Simulation summary

Compound & Symmetry & Functional & Enthalpy of formation [eV atom⁻¹] \\
\hline
In3SnZn & #14 & r2SCAN & 0.06 \\